At the r²SCAN+rVV10//rev-vdW-DF2 level, CH3CCH adsorbed on Si/Ti-terminated Ti5Si3(0001) (remark: the same calculation in rev-vdW-DF2 missed its lab check on binding energies; run without spin, with rev-vdW-DF2's change with spin added; the program warned about an electronic state) shows a harmonic ΔG_ads at 200 °C, 10 Pa of -3.20 eV, a harmonic ΔG_ads at 300 °C, 10 Pa of -2.91 eV and a harmonic ΔG_ads at 400 °C, 10 Pa of -2.63 eV.